{"compound": "O vacancy close to the interface between SiO2 and 4H-SiC(1-100)", "system": "layer: amorphous SiO2, distance from interface 2: 2.6 Å, bonded atoms: 2 Si", "method": "HSE06", "remark": "one site in one model; shallow levels aren't counted", "stable charge with the Fermi level at the VBM of 4H-SiC [e]": 2, "stable charge with the Fermi level at the CBM of 4H-SiC [e]": 0.00}
{"compound": "amorphous Al2O3 with a surface OH density of 7.2 nm⁻²", "system": "I atom (no bond to the surface; accepting 3 H bonds from O) of reacted SiI4 (split into I3Si (on O) and I (with no bond to the surface)), adsorbate coverage of 0.90 per nm²", "method": "r²SCAN ΔSCF on r²SCAN+rVV10 geometries", "remark": "its lab check passed, but had no case like this; one small patch, and a learned potential made the glass; the surface is metastable, as it has a lower form; other products may be lower", "core-level I 3d5/2 binding energy (from the vacuum level of the adsorbate-free surface, calibrated to one measured line) [eV]": 623.63}
{"compound": "β-Si3N4(0001) substrate with reactive-site densities of 6.0 NH2/nm² and 6.0 NH/nm²", "system": "reaction Mo(CO)6 → Mo(CO)5* + CO (neutral ligand's displacement), 1.50 nm² supercell", "method": "r²SCAN+rVV10", "remark": "not checked against measurements", "adsorption energy before reaction (negative if bound) [eV]": -0.42, "reaction energy (from the separated reactants to the separated products) [eV]": 0.32, "reaction energy (from the separated reactants to the separated products, at the best site found) [eV]": 0.08, "reaction energy (from the separated reactants to the adsorbed products, before desorption) [eV]": 0.19, "desorption energy of the gaseous product [eV]": 0.12}
{"compound": "Y3Ru", "space_group": "Pnma", "system": "r2SCAN-optimized geometry with lattice parameters c < a < b", "method": "r²SCAN + spin-orbit coupling", "product ρλ of resistivity and mean free path (constant mean free path, along a) [×10⁻¹⁶ Ω m²]": 46.5, "product ρλ of resistivity and mean free path (constant mean free path, along b) [×10⁻¹⁶ Ω m²]": 33.4, "product ρλ of resistivity and mean free path (constant mean free path, along c) [×10⁻¹⁶ Ω m²]": 33.8, "product ρλ of resistivity and mean free path (constant mean free path, from the conductivity's mean over directions) [×10⁻¹⁶ Ω m²]": 37.0}